First-principles data

MoO₂Cl₂* dissociation to MoOCl₂* + O* on Cl/Mo(110) with 8.0 Cl atoms/nm², A = 1.12 nm² | r2SCAN+rVV10//rev-vdW-DF2 (remark: the same calculation in rev-vdW-DF2 missed its lab check on clean surfaces' barriers; the saddle has no imaginary mode on a rigid slab; the layer rearranges into a higher form than its reference, and a lower one may exist) | E_TS − E(gas-phase reactant) -1.08 eV | ΔE_TS relative to the clean surface (gas-phase reference for both) 4.13 eV